First-principles data

K2NbO6Ti (space group P4mm); r2SCAN-L; density of states within about 0.4 eV of the Fermi level 0.484 states/eV per atom; largest spin moment on one atom 0.002 μB
Au4Sn3 (space group I-43d), Bi substituting for Sn, 1 in 12; r²SCAN; density of states within about 0.4 eV of the Fermi level 0.350 states/eV per atom
Zr2Pd9Ag (space group P4/mmm), Co substituting for Pd (site 3 of 4), 1 in 18; GAM; density of states within about 0.4 eV of the Fermi level 0.574 states/eV per atom; spin polarisation near the Fermi level -28.00 %; net spin moment of the cell 1.601 μB; largest spin moment on one atom 1.605 μB
Ba3Pb5 (space group Cmcm), Ag substituting for Pb (11-fold site), 1 in 20; optB86b-vdW; density of states within about 0.4 eV of the Fermi level 0.549 states/eV per atom
CFe2Ga2Y (space group P4/mmm), La incorporated on the Y sublattice (La_Y), 1 of 4 replaced; OFR2; density of states within about 0.4 eV of the Fermi level 0.638 states/eV per atom
AgPt9V2 (space group P4/mmm), Au incorporated on the Pt sublattice (Au_Pt) (site 1 of 4), 1 of 18 replaced; v2-sregTM; density of states within about 0.4 eV of the Fermi level 0.844 states/eV per atom; spin polarisation near the Fermi level 30.96 %; largest spin moment on one atom 0.911 μB
CGe7Si4Sn4 (space group Pm), neutral Ge vacancy (V_Ge) (site 2 of 7), 32-atom host supercell; DFT-LDA; density of states within about 0.4 eV of the Fermi level 0.257 states/eV per atom
Ge3Ir6SiY (space group P-6m2), neutral Ir interstitial (Ir_i), 33-atom host supercell; HSE; density of states within about 0.4 eV of the Fermi level 0.280 states/eV per atom
Ir2Si2TaZr (space group P21/m), Sc incorporated on the Ta sublattice (Sc_Ta), 1 of 4 replaced; HISS; density of states within about 0.4 eV of the Fermi level 0.328 states/eV per atom
Hf2Pd9Zr (space group P4/mmm), neutral Hf vacancy (V_Hf), 24-atom host supercell; HSE (remark: doubtful: the average over energy may be far from the value at the Fermi level itself, and can even change the other way); density of states within about 0.4 eV of the Fermi level 0.256 states/eV per atom
Cu2Sc2Zn (space group P4/mbm), In incorporated on the Zn sublattice (In_Zn), 1 of 6 replaced; GGA-PBEsol; density of states within about 0.4 eV of the Fermi level 0.795 states/eV per atom
fluorite-type PtSn2 (space group Fm-3m), Pd incorporated on the Sn sublattice (Pd_Sn), 1 of 16 replaced; GGA-PBEsol; density of states within about 0.4 eV of the Fermi level 0.375 states/eV per atom
In2OSc6 (space group Fm-3m); HISS; density of states within about 0.4 eV of the Fermi level 0.857 states/eV per atom
molybdenum mononitride (space group P3m1), La incorporated on the Mo sublattice (La_Mo), 1 of 18 replaced; HSE (remark: doubtful: the cell isn't fully relaxed); density of states within about 0.4 eV of the Fermi level 0.338 states/eV per atom
Nb3Te4 (space group P63/m); BEEF-vdW; density of states within about 0.4 eV of the Fermi level 0.474 states/eV per atom
4H-niobium diselenide, Bi incorporated on the Se sublattice (Bi_Se) (site 4 of 4), 1 of 24 replaced; HSE06+D3(BJ) (remark: doubtful: the average over energy may be far from the value at the Fermi level itself, and can even change the other way); density of states within about 0.4 eV of the Fermi level 0.551 states/eV per atom